Computed values

NaNCO (Pm, no. 6) by rev-vdW-DF2 → average distance from the Na site to its 2 nearest neighbors 2.397 Å